Calculations on tetragonal Y2CuAu3Ga4 (space group P-4m2, tetragonal) with r2SCAN yield a bulk modulus of 110 GPa.
Calculations on tetragonal Ru4CuAl5 (space group P4/mmm, tetragonal) with r2SCAN yield a bulk modulus of 198 GPa.
With r2SCAN+U, we obtain for AgV2(P2O7)2 (space group P-1) a bulk modulus of 80 GPa.
With r2SCAN, we obtain for orthorhombic Ho2Ni3B6 (space group Cmmm, orthorhombic) a bulk modulus of 201 GPa.
With r2SCAN+rVV10, we obtain for monoclinic C14H12CdN4OS2 (space group C2/c, monoclinic) a bulk modulus of 19 GPa.
Calculations on tetragonal SrRuRhAs2 (space group I-4m2, tetragonal) with r2SCAN yield a bulk modulus of 88 GPa.
Calculations on tetragonal ScMg5Ag4 (space group P4/mmm, tetragonal) with r2SCAN yield a bulk modulus of 64 GPa.
With r2SCAN+U, we obtain for LiMoO2 (space group C2/m) a bulk modulus of 103 GPa.